Simulation summary

NO* → N* + O* on Rh(211) by r2SCAN+rVV10//rev-vdW-DF2 (remark: the same calculation in rev-vdW-DF2 missed its lab check; the slab's lower magnetic state isn't used) => activation energy from the adsorbed reactant 0.46 eV
loss of one O atom from adsorbed CHCHO to the Mo(321) surface, leaving C$_{2}$H$_{2}$* and O* by rev-vdW-DF2 (remark: this method missed its lab check) => activation energy from the adsorbed reactant 0.29 eV
dissociation of adsorbed WF$_{3}$ into WF$_{2}$* and F* on Si-terminated t-WSi$_{2}$(112) (tetragonal) by RPBE//rev-vdW-DF2 (remark: further bonds break past the saddle) => activation energy from the adsorbed reactant 0.00 eV
reaction iPr-dad* → 2 CH3CH(CH3)NCH* on Al/Ni-terminated NiAl(110), iPr-dad: 1,4-diisopropyl-1,4-diazabutadiene by RPBE//rev-vdW-DF2 => activation energy from the adsorbed reactant 0.95 eV, transition-state energy relative to the gas-phase reactant 0.96 eV
the reaction NH* → H* + N* on Si-terminated NiSi2(111) by rev-vdW-DF2 (remark: this method missed its lab check) => activation energy from the adsorbed reactant 1.23 eV
reaction Al(CH3CH(CH2)CH3)* → Al* + CH3CH(CH2)CH3* on Al-terminated θ-CuAl2(001) by optB88-vdW//rev-vdW-DF2 (remark: the same calculation in rev-vdW-DF2 missed its lab check; the saddle has no imaginary mode on a rigid slab) => activation energy from the adsorbed reactant 0.37 eV
*SiH$_{2}$CH$_{3}$ → *SiHCH$_{3}$ + *H on the Ni/Si-terminated NiSi(111) facet by RPBE//rev-vdW-DF2 => activation energy from the adsorbed reactant 0.47 eV
*HCO → *CH + *O on the N/Ti-terminated TiN(100) facet by optB88-vdW//rev-vdW-DF2 (remark: the same calculation in rev-vdW-DF2 missed its lab check) => activation energy from the adsorbed reactant 0.73 eV